Calculated properties

We ran hybrid DFT (HSE06) on the Ca-Ca pair (CaAl–CaAl) in AlN (charge 0, spin 1, about C1 symmetry, nucleus: Al with 4 N at 1.84 to 1.89 Å, 1.84 Å from the atom with the most spin, mean of 2 alike) (remark: the isotropic part lacks core polarization) and found that its principal ²⁷Al hyperfine value (smallest in size) is -13.4 MHz, its principal ²⁷Al hyperfine value (middle in size) is -14.7 MHz and its principal ²⁷Al hyperfine value (largest in size) is -15.3 MHz.

When Ga on Al's site next to Ge on Al's site in alpha-Al2O3 (space group R-3c) (charge 0, spin 1/2, about C3 symmetry, nucleus: Al with 6 O at 1.84 to 1.98 Å, 3.59 Å from the atom with the most spin, mean of 3 alike) is calculated with hybrid DFT (HSE06) (remark: this charge is never the stable one; the isotropic part lacks core polarization), the principal ²⁷Al hyperfine value (smallest in size) is 5.82 MHz, the principal ²⁷Al hyperfine value (middle in size) is 6.23 MHz and the principal ²⁷Al hyperfine value (largest in size) is 7.88 MHz.